rhombohedral PtTe (10-11) surface in R-3m, 10.1 Å slab / MACE-MPA-0 (machine-learned potential) / γ_surf: 0.7 J/m²
orthorhombic ordered WSi0.5Ge1.5 (010) surface in Amm2, 4.7 Å slab / DFT-PBE / E_vac − EF: 4.7 eV
rhombohedral Bi4Te2Se (11-20) surface in R-3m, 6.6 Å slab / DFT-PBE / E_vac − EF: 4.1 eV
BeSiP2, (11-20)-oriented slab, ≈11-Å-thick layer, indices in the ordered crystal's lattice basis / HSE03 / ionization potential: 5.6 eV
tetragonal NbKF6 in P4_2/mcm, Mo on the Nb site, substituted fraction x = 1/4 / DFT (r2SCAN) / cell spin magnetic moment: 1 Bohr magnetons / largest local spin magnetic moment μ_spin: 0.530 Bohr magnetons
trigonal Mg2BaP2 in P-3m1 / DFT-PBEsol / calculated largest energy gap near the Fermi level: 1.094 eV / calculated energy of the lowest unoccupied state relative to the highest occupied state: 1.094 eV
monoclinic ordered In0.6Ga0.4Te0.6Se0.4 in C2/m / MACE-MPA-0 (machine-learned potential) / mean atomic volume: 27 Å3/atom
monoclinic ordered Ge0.5Si0.5O2 (001) surface in P2/c, 4.7 Å slab / HSE03 / calculated smallest direct gap: 5.173 eV
trigonal ordered InP0.5Sb0.5 in P3m1 / DFT-PBEsol / ΔEf: -0.1 eV atom⁻¹
cubic Fe (001) surface in Fm-3m, 3.4 Å slab / DFT-PBE / E_vac − EF: 4.8 eV; vs experimental value: Fe (bcc, Im-3m): work function = 4.68 eV (single crystal, (001) face)
Li2Ga2Te3Se in Fmm2 / PET-OMat-S (machine-learned potential) / K0: 30 GPa
monoclinic ZrHfN2O in Cm / MACE-MPA-0+D3(BJ) (machine-learned potential) / transverse wave speed cT in a polycrystalline solid: 3.021 km/s / Debye characteristic temperature from elastic data: 440.8 K
tetragonal ordered Mg0.5Zn0.5O (110) surface in P4/mmm, 12.7 Å slab / PBEsol+D3(BJ) / γ_surf: 1.6 J/m²
SnZrHfSe5S, 2D slab / optB88-vdW / ionization potential: 6.0 eV
orthorhombic ordered Hf0.25Zr0.75O2 in Amm2, neutral missing O atom (site 1 of 6), 24-atom supercell / HSE06@PBE / calculated largest energy gap near the Fermi level: 3.696 eV / calculated energy of the lowest unoccupied state relative to the highest occupied state: 2.079 eV
Al3PAs2 in P3m1, neutral O interstitial, 36-atom cell, from the pure elements / MACE-MPA-0 (machine-learned potential) / formation energy E_f: -2.2 eV